DFT results

With PBE0-D3(BJ) on r2SCAN+rVV10 geometries, we obtain for one Ne atom in low-density amorphous SiO2 (bottleneck geometry for a single cell: centre to nearest atom of the empty glass 2.93 Å, shortest guest–glass separation Ne···O 2.95 Å) (remark: not checked against measurements; the glass is a bond-switching model; a lower path may be missing; the top is approximate, as no saddle converged) a gas permeation barrier, taken as the maximum insertion energy along the easiest path through the glass with respect to the free gas of -0.05 eV and a migration barrier from the lowest-energy site to the highest saddle point on the most favorable path through the glass of 0.01 eV.